ZnBe15Te8S8 in C2 was studied in r2SCANh, where its net magnetization equals 0.00 μB per atom.
AgAl₂ intermetallic in Fm-3m was studied in DFT-r2SCAN, where its net magnetization equals 0.00 μB per atom.
BaLaPd₂Sb₂ (barium lanthanum palladium antimonide) in P-3m1 was studied in r2SCAN+rVV10, where its net magnetization equals 0.00 μB per atom.
Within r2SCAN+U, Na2BaMnV2O8 in P-3 (remark: the magnetic order is undecided) is found to have a net magnetization of 0.36 μB per atom.
BaGd₂Te₄ (barium gadolinium telluride) in Pnma was studied in DFT-r2SCAN (remark: the magnetic order is undecided), where its net magnetization equals 0.00 μB per atom.
Zr₂Co₂Pb intermetallic in P4/mbm was studied in DFT-r2SCAN, where its net magnetization equals 0.00 μB per atom.
Within DFT-r2SCAN, Hf₂BN in Cmcm is found to have a net magnetization of 0.00 μB per atom.
Mg₂AlCr₃S₈ (magnesium aluminum chromium sulfide) in R-3m was studied in DFT-r2SCAN, where its net magnetization equals 0.00 μB per atom.